First-principles data

Calculations on the band of the rock of CH3 bonded to C (mixed with the twist of CH2 bonded to C and Ir; the higher in wavenumber of 2 such; one mode per cell) at the reacting site before the step Et* + H* → C2H6 (earlier: C2H6 dissociates at a bond to H) on bare Ir(111) (1.0 nm² cell) with DFT-PBEsol (remark: not checked against measurements) yield a surface-normal component of the infrared intensity per cell of 0.0 km/mol.

Calculations on a single Al adatom at a close-packed step of Au(100) with r²SCAN+rVV10 (remark: this method missed its lab check on metal adatoms) yield an adsorption energy of the adatom attached to the step from the lower terrace, free-atom reference (negative = bound) of -4.595 eV.

Calculations on the reaction H2(g) + Cl* → H* + HCl(g) (exchange with a surface group; the molecule's H atom bonds to the surface group's Cl atom, and the rest of the molecule stays on the surface) at a surface Al atom on otherwise clean AlSb(110) (a neighbouring Sb bears H, 1.61 nm² cell) with ωB97M-V//r²SCAN+rVV10 (remark: not checked against measurements) yield an energy of the separated products relative to the separated reactants of 1.54 eV.

Calculations on the recoil ejection of HfCl from the surface of monoclinic HfO2(-111), starting from the bare surface, with 2 Cl put in place of O at 0.8 per nm² (19.76 eV outward normal kick, whole HfCl moiety with shared ligands, anchored by 6 Hf-O and 1 Cl-Hf bonds, Hf 2.45 Å below the highest atom, 1.31 nm² cell, 0 K, 1 trajectory) with r²SCAN molecular dynamics yield a ΔE_pot at 13.88 fs of 2.12 eV, a ΔE_pot at 25.47 fs of 3.98 eV, a ΔE_pot at 40.42 fs of 5.65 eV, a ΔE_pot at 56.65 fs of 7.66 eV, a ΔE_pot at 73.54 fs of 9.38 eV and a ΔE_pot at 93.47 fs of 10.50 eV.

Calculations on a tantalum-on-hafnium substitution next to hydrogen in an interstitial position in HZO (Pc) (polar orthorhombic phase, alternating Hf/Zr (001) layers, charge state -2) with DFT-r2SCAN (remark: such values missed their lab check) yield an oxygen 1s initial-state core-level shift (CLS) in binding energy with respect to the pristine crystal, for the one atom with the lower value among 2 inequivalent types 1.9 Å from the center of the defect of -0.04 eV, an initial-state O 1s core-level binding energy shift relative to the pristine crystal for an atom 1.9 Å from the defect center (higher value of 2 inequivalent site types at that distance) of 0.02 eV, an initial-state O 1s core-level shift ΔEB with respect to the perfect crystal for the atom at 2.0 Å from the defect centre of -0.26 eV, an oxygen 1s initial-state core-level shift (CLS) in binding energy with respect to the pristine crystal, for the one atom with the lower value among 2 inequivalent types 2.8 Å from the center of the defect of -0.41 eV, an initial-state O 1s core-level binding energy shift relative to the pristine crystal for an atom 2.8 Å from the defect center (higher value of 2 inequivalent site types at that distance) of -0.12 eV and an oxygen 1s initial-state core-level shift (CLS) in binding energy with respect to the pristine crystal, for the one atom with the lower value among 2 inequivalent types 3.0 Å from the center of the defect of -0.37 eV.

With rev-vdW-DF2, we obtain for the band of the bend of OH bonded to Si (mixed with the Si-O stretch of OH bonded to Si; motion of the slab's own bonds; the 3rd highest in wavenumber of 3 such; 2 modes per cell) at the reacting site before the step O-H* + SiH3(NiPr2) → O-SiH3* + HNiPr2 on a-SiO2 (4.1 OH/nm²) (1.5 nm² surface cell) (remark: not checked against measurements; one small patch, and a learned potential made the glass) a surface-normal component of the infrared intensity per cell of 85 km/mol.

With PBEsol on r²SCAN geometries, we obtain for vacancy-mediated migration of zinc in dititanium nitride (P4_2/mnm) (substitutional on the Ti site, paired with V_Ti) (remark: not checked against measurements) a solute–vacancy binding energy (positive = attractive) of 0.29 eV.

With r²SCAN ΔSCF on r²SCAN+rVV10 geometries, we obtain for a Si atom (in Cl2HOSi; bonded to O and 2 Cl, and to O of the surface) of the adsorbed product of the step O-SiCl3* + H2O → O-SiCl2(OH)* + HCl (earlier: SiCl4 binds at O-H and loses Cl as HCl) on amorphous InGaZnO4 with 6.9 OH per nm² (coverage 0.86 per nm²) (remark: not checked against measurements; one small patch, and a learned potential made the glass; the surface is metastable, as it has a lower form; the product may have lower forms) a shift in Si 2p3/2 core ionisation energy relative to silicon attached to 4 Cl in SiCl4 gas of -2.62 eV, a Si 2p3/2 binding-energy shift excluding final-state relaxation, relative to Si coordinated to 4 Cl in gaseous SiCl4 of -1.93 eV and a screening term in ΔEB(Si 2p3/2) relative to Si bound to 4 Cl in SiCl4(g) of -0.69 eV.

With LAK on r²SCAN geometries, we obtain for an O atom (bonded to 3 Ga at 1.80 to 2.12 Å) in amorphous Ga-Zn-O with Ga:Zn = 5:1 (defect-free quenched configuration #7) (remark: such values missed their lab check; a learned potential made the glass) an oxygen-17 quadrupolar coupling C_Q of 4.36 MHz.

With r²SCAN+rVV10//rev-vdW-DF2, we obtain for Cp adsorbed on Pt(111) (remark: the same calculation in rev-vdW-DF2 missed its lab check) a formation energy relative to CH4(g) and H2(g) of 4.27 eV.

Calculations on a recoiling Te atom in Sb2Te3 (tetradymite structure, bonded to 3 Sb, 140-atom cell at 0 K, at r2SCAN+rVV10's lattice, kicked along [-0.48 1 -0.52 -0.01], 46° from pointing at a bonded neighbour, on a line that passes 0.2 Å from the Te atom 4.3 Å ahead, one trajectory after a recoil of 14.3 eV) with PBEsol on r²SCAN geometries (remark: not checked against measurements) yield a stored energy of the relaxed damage of 2.88 eV.

Calculations on the reaction O-H* + Ga(acac)3 → O-Ga(acac)2* + Hacac (first ligand exchange) on hydroxyl-terminated β-Ga2O3(010), 5.8 terminal OH and 5.8 bridging OH per nm² (1.37 nm² supercell) with RPBE//r²SCAN+rVV10 (remark: not checked against measurements; a bond of the adsorbed molecule has already changed; that state lies past the path's highest saddle) yield an E_ads of the unreacted molecule (negative = bound) of 1.69 eV.

Calculations on gaseous (SiCl3)2O (name: hexachlorodisiloxane) with binary-encounter-Bethe (BEB) theory on G0W0 levels//ωB97X-D3(BJ) (remark: not checked against measurements) yield a peak position of the electron-impact ionization cross section of 72 eV.

With DFT-HSE06, we obtain for interstitial W in wurtzite GaN (P63mc) (charge +2, spin 1, about Cs symmetry, nucleus: Ga with 4 N at 1.91 to 2.00 Å, 2.86 Å from the atom with the most spin) (remark: the sign means little, as η is near 1) a ⁶⁹Ga quadrupole coupling constant of -23.4 MHz and an EFG asymmetry parameter η of 0.90.

Calculations on cation-deficient wurtzite ZnO with 4.17% of cation sites vacant to compensate Y on 8.33% of cation sites (stress-free, one Zn42Y4O48 SQS, homogeneous ferroelectric reversal along the path through the layered-hexagonal nonpolar reference) with DFT-PBEsol (remark: the same calculation in r2SCAN+rVV10 missed its lab check; real films switch at far lower fields) yield a theoretical intrinsic coercivity from the steepest slope of the polarization-reversal path, forward of 16.1 MV/cm and an intrinsic switching field from the maximum slope of the energy path, backward of 17.3 MV/cm.

With DFT-PBEsol, we obtain for a 5-atom rhenium nucleus on the clean distorted cubic TaN(100) surface (unreacted with the surface) (remark: the same calculation in r2SCAN+rVV10 missed its lab check; rests on an intact structure that is metastable against reacting with the surface; a soft, vacancy-free slab, unlike the real crystal; the flat form isn't level) a heaped or upright minus flat-lying energy difference of -0.99 eV.